Computed values

Compound & Space group & System & Theory & Result \\
\hline
MoB & C2/c & Zr substituting for Mo, 1 in 14 & HSE & density of electronic states g(E) within roughly 0.4 eV on either side of the Fermi level 0.332 states/eV per atom \\
HfPtAl & P-62c & neutral Hf vacancy, 36-atom cell & r²SCAN & avg. 1NN radial relaxation around the defect (+ outward, − inward) -0.050 Å; largest host-atom relaxation distance 0.213 Å \\